Simulation summary

compound, theory, result
Cu(111)–rutile-structured IrO₂(100) interface, r2SCAN+rVV10, "ideal work of separation 2.54 J/m2; effective work of adhesion min(W_sep, 2γ_metal) 2.54 J/m2; contact angle 68 deg; vertical distance across the interface 1.49 Å"
PrB₆(111) grown on NdZn(111), r2SCAN+rVV10, ideal work of separation 1.94 J/m2; shortest distance across the interface 2.16 Å; contact potential difference 0.30 eV
Sr₀.₅Pb₀.₅Sn₀.₇₅Ti₀.₂₅O₃/KNbO₃ heterojunction (substrate: Sr₀.₅Pb₀.₅Sn₀.₇₅Ti₀.₂₅O₃(001)), a dielectric-dependent hybrid+SOC, valence band offset Ev(Sr₀.₅Pb₀.₅Sn₀.₇₅Ti₀.₂₅O₃) − Ev(KNbO₃) 0.588 eV; calculated energy gap of Sr₀.₅Pb₀.₅Sn₀.₇₅Ti₀.₂₅O₃ 3.965 eV; calculated energy gap of KNbO₃ 2.838 eV
AlGaSb₂(001) contacted by TiSi, DFT (r2SCAN), interfacial energy σ 1.37 J/m2